Calculated properties

| formula | symmetry | case | functional | remark | result |
|---|---|---|---|---|---|
| cyclo[C(CH2)CHCHCHCH] adsorbed on Si-terminated HfSi(210) (axes b < c < a) | - | - | r2SCAN+rVV10//rev-vdW-DF2 | the same calculation in rev-vdW-DF2 missed its lab check on binding energies | ΔG of adsorption at 200 °C and a pressure of 10 Pa, harmonic adsorbate model -1.19 eV; ΔG of adsorption at 300 °C and a pressure of 10 Pa, harmonic adsorbate model -0.90 eV; ΔG of adsorption at 400 °C and a pressure of 10 Pa, harmonic adsorbate model -0.61 eV |
| hydrogen-passivated silicon (110) surface outside the reaction site | - | reaction P(SiH3)3(g) → P(SiH3)2* + SiH3* (dissociative adsorption) at two bonded surface atoms (bare Si and bare Si), in-plane supercell area 1.25 nm² | HSE06-D3(BJ)//r2SCAN+rVV10 with a CCSD(T) cluster correction | r2SCAN+rVV10 missed its lab check on barriers | transition-state energy relative to the adsorbed state 0.23 eV; energy of the transition state above the separated reactants -1.07 eV; reverse activation energy 1.32 eV |
| HCOOH adsorbed on α-cristobalite SiO2(101) with 2.4 –OSi(CH3)3 and 2.4 –OH per nm² | - | coverage 0.61 × 10¹⁴ cm⁻², molecular state | RPBE-D3//r2SCAN+rVV10 | not checked against measurements; distant slab atoms move, so it may depend on the cell's size; one of several forms of this termination; at best metastable, as a reacted form is lower in r2SCAN+rVV10 | binding energy to the surface (negative if bound) -0.58 eV |
| H-terminated Si(001)-(2×1) with one subsurface Ge atom directly below the reaction site | - | reaction Ge2H6(g) + H* → GeH3* + GeH4(g) (exchange with a surface group; the molecule's Ge atom gives one of its own H atoms to the leaving group, and takes the surface's) at a surface Si atom, in-plane supercell area 2.36 nm² | r2SCAN+rVV10 | not checked against measurements; the saddle covers only part of the step | transition-state energy relative to the adsorbed state 1.61 eV; energy of the transition state above the separated reactants 1.27 eV; Eb,rev referenced to the adsorbed products 1.54 eV; energetic span δE, max(Ej − Ei) with state j after state i, desorption included 1.61 eV |
| oxygen vacancy (V_O) in amorphous indium zinc oxide with In:Zn = 1:3 | - | - | HSE06 (relaxed in HSE06) | a learned potential made the glass; not checked against measurements; the RPA puts such levels lower in energy; some of its traps are shallow in r2SCAN, and may ionise in a larger cell | standard deviation over samples of the +2/0 transition level, between each charge's most stable site 0.18 eV |
| S diffusion along the Σ3 (111)[1-10] symmetric tilt grain boundary in fcc Cu | - | - | GGA-PBEsol | the same calculation in r2SCAN missed its lab check | activation enthalpy of diffusion in the [1-10] direction, including any defect formation enthalpy 1.61 eV; activation enthalpy of diffusion in the [11-2] direction, including any defect formation enthalpy 1.61 eV; minimum activation energy over directions, referenced to bulk diffusion 0.00 eV; Qgb − Qv + E_seg (minimum over directions, E_seg < 0 for segregation) -0.01 eV |
| bare W(110) | - | reaction Hf(NEtMe)4 → Hf(NEtMe)3* + NEtMe* (Hf(NEtMe)4 = tetrakis(ethylmethylamido)hafnium), 1.13 nm² cell | r2SCAN+rVV10 | not checked against measurements | reaction energy from the separated reactants to the adsorbed products, with the surface annealed -3.97 eV |
| clean Mo(110) | - | reacted MeSO3H (split into CH3OS (on Mo), O (on Mo) and OH (on Mo)), adsorbate coverage of 0.89 per nm² | r2SCAN on r2SCAN+rVV10 geometries | other products may be lower | Φ (with adsorbate) 4.00 eV |
| a 2-atom Sn cluster on Ru(0001), with a quarter layer of O in hcp hollows (2×2) | - | lowest flat-lying form | r2SCAN+rVV10 | the slab's magnetism may be an artefact | minimum Sn-Sn interatomic distance in the cluster 3.09 angstrom; d_min to surface Ru 2.68 angstrom; net atomic charge summed over the cluster, Bader method 0.95 e; total Hirshfeld spin moment of the cluster 0.0 Bohr magnetons; metal–support adhesion energy of the whole cluster, with the free cluster held in its adsorbed shape (positive if bound) 6.20 eV |
| 4H-SiC | P63mc | Mg on Si's site next to a vacancy of Si, 4H polytype, charge +1, spin 3/2, on the quasi-cubic site of Si and the quasi-cubic site of Si, about C1 symmetry, nucleus: Si with 4 C at 1.84 to 1.89 Å, 1.84 Å from the atom with the most spin | HSE06 hybrid DFT | a state with opposed spins is lower; the ground state is unsure | net unpaired spin inside the atomic Voronoi polyhedron 0.009 electrons; spin-up minus spin-down s occupation in the atom's PAW sphere -0.004 electrons; p-orbital spin population in the atom's PAW sphere -0.008 electrons; atomic d spin population ρd (PAW sphere) 0.011 electrons |
| β-Si3N4(0001) with 6.0 NH2 and 6.0 NH per nm² | - | B atom (bonded to 3 Cl, and to N of the surface) of intact adsorbed BCl3, coverage 0.67 per nm² | r2SCAN on r2SCAN+rVV10 geometries | - | B Bader charge (ground state) 2.10 e; B Bader charge (core-hole state, incl. hole charge) 0.75 e; adsorbate Bader electron gain in the core-hole state (overstates charge transfer) 0.57 |
| a-HfO2 with a surface OH coverage of 6.7 per nm² | - | reaction O-[C3H9Si]* + HfCp2Me2 → O-Hf(C5H5)2Me* + [C3H9Si]Me (HfCp2Me2 = bis(cyclopentadienyl)dimethylhafnium) at a full inhibitor layer of (dimethylamino)trimethylsilane (bound by SiMe3(NMe2) + H* → SiC3H9* + C2H7N; 2.5 per nm²), less one molecule per cell,, 1.19 nm² periodic slab, gas held at 10 Pa | transition-state theory on ωB97M-V//r2SCAN+rVV10 | not checked against measurements; a higher saddle may lie on the way; an unconfirmed saddle; one patch of a glass that a learned potential made; with estimated vibrations | lg(r_net / s⁻¹) per site, competing pathways excluded, T = 150 °C -28.4; lg(r_net / s⁻¹) per site, competing pathways excluded, T = 250 °C -23.3; lg(r_net / s⁻¹) per site, competing pathways excluded, T = 350 °C -20.0 |